Calculated properties

We ran hybrid DFT (HSE06) on NaLi2AsO4 [Pmn21] and found that its calculated band gap is 6.2 eV.
When Sn4TeS3 [P-1] is calculated with DD-r2SCANH with spin-orbit coupling, the calculated band gap is 1.0 eV.
We ran TASK on CuSbS₃ [R3̄, No. 148] and found that its calculated band gap is 0.6 eV.
When ZnTmAsO [P4/nmm, No. 129] is calculated with hybrid DFT (HSE06) (remark: 4f levels left out), the calculated band gap is 1.7 eV.
When NbTl₂RbO₄ [Imm2, No. 44] is calculated with hybrid DFT (HSE06), the calculated band gap is 3.8 eV.
When Al₈SiO₁₄ [Pmc2₁, No. 26] is calculated with hybrid DFT (HSE06), the calculated band gap is 5.1 eV.
When Sb₁₆Te₃ [R3̄m, No. 166] is calculated with r2SCAN+rVV10, the calculated band gap is 0.0 eV.
We ran r2SCANh on AgAlGeSe4 [I-4] and found that its calculated band gap is 2.4 eV. As measured, AgAlGeSe4 (phase not stated) has a band gap of 2.02 eV.
We ran HSE06+D3 on Ge₂Te₃ [C2, No. 5] and found that its calculated band gap is 1.1 eV.
We ran DFT (r2SCAN) on Y2ZrN3 [P-3m1] and found that its calculated band gap is 0.0 eV.
When MgGe2O5 [Pbam] is calculated with hybrid DFT (HSE06), the calculated band gap is 4.9 eV.
When ordered Mg₀.₇₅Zn₀.₂₅Te [I4̄2m, No. 121] is calculated with hybrid DFT (HSE06), the calculated band gap is 2.9 eV.
When WSc₂O₆ [P4₂/mnm, No. 136] is calculated with DFT (r2SCAN), the calculated band gap is 2.9 eV.
When TiSc₂O₅ [Cmc2₁, No. 36] is calculated with TASK, the calculated band gap is 4.1 eV.
When Tm₆Ba₄O₁₃ [Iba2, No. 45] is calculated with DD-r2SCANH (remark: 4f levels left out), the calculated band gap is 5.1 eV.
We ran DFT (r2SCAN) on ordered MgGeSb₁.₅P₀.₅ [C2, No. 5] and found that its calculated band gap is 0.9 eV.
When Tc₂Cr₃InSe₈ [R3̄m, No. 166] is calculated with hybrid DFT (HSE06), the calculated band gap is 0.5 eV.
We ran hybrid DFT (HSE06) on MoV₃O₆ [R32, No. 155] and found that its calculated band gap is 0.7 eV.
When Zn₂HgSeS₂ [Cmc2₁, No. 36] is calculated with DD-RSH-CAM with spin-orbit coupling, the calculated band gap is 2.4 eV.
When Al5As3Se3 [Pmm2] is calculated with r2SCAN+rVV10, the calculated band gap is 1.6 eV.
We ran hybrid DFT (HSE06) on Ba₂GeSe [Cmcm, No. 63] and found that its calculated band gap is 0.0 eV.
We ran DD-RSH-CAM with spin-orbit coupling on sulvanite-type TaCu₃Te₄ and found that its calculated band gap is 1.7 eV.
We ran hybrid DFT (HSE06) on TlMoO₆P [Fddd, No. 70] and found that its calculated band gap is 3.8 eV.
When AuNiSb₄ [P2₁/c, No. 14] is calculated with DFT (r2SCAN), the calculated band gap is 0.0 eV.
When zinc-blende ZnS [F-43m] is calculated with DD-RSH-CAM with spin-orbit coupling, the calculated band gap is 4.1 eV. Measurements on it find a band gap of 3.84 eV (β, zincblende).
When ordered CuGaTe₁.₅Se₀.₅ [C2, No. 5] is calculated with hybrid DFT (HSE06), the calculated band gap is 1.3 eV.
We ran r2SCANh on Ti₅SrO₁₁ [P2₁/c, No. 14] and found that its calculated band gap is 4.0 eV.
When AlInZnSe₄ [I4̄, No. 82] is calculated with r2SCAN+rVV10, the calculated band gap is 2.0 eV.
When ordered ZnTe₀.₅S₀.₅ [I4̄2d, No. 122] is calculated with hybrid DFT (HSE06), the calculated band gap is 2.5 eV. Measurements on ZnTe0.5S0.5 (alloy) find a band gap of 2.36 eV.
We ran hybrid DFT (HSE06) on NOCl [P2₁/m, No. 11] and found that its calculated band gap is 2.8 eV.
When Ge₂S₃ [C2/m, No. 12] is calculated with r2SCAN+rVV10, the calculated band gap is 2.2 eV.
We ran hybrid DFT (HSE06) on GaK₃O₃ [C2/m, No. 12] and found that its calculated band gap is 4.3 eV.